Pd-site Ir in 1T-PdTe2 (site fraction 1/9) was studied in LDA, where its electronic DOS in a window of about ±0.4 eV centered on the Fermi energy equals 0.449 states/eV per atom.
Within r²SCAN, Co-site Fe in Ti4Co [I4/m] (site fraction 1/5) is found to have an electronic DOS in a window of about ±0.4 eV centered on the Fermi energy of 1.204 states/eV per atom.
Within PBEsol, a neutral Ir interstitial in Y8IrZn2 [P-1] (33-atom cell) is found to have an electronic DOS in a window of about ±0.4 eV centered on the Fermi energy of 0.887 states/eV per atom.
Within PBEsol, Pd-site In (site 2 of 3) in La4PtPd3 [Pmm2] (doped with 8.33% indium) is found to have an electronic DOS in a window of about ±0.4 eV centered on the Fermi energy of 0.775 states/eV per atom.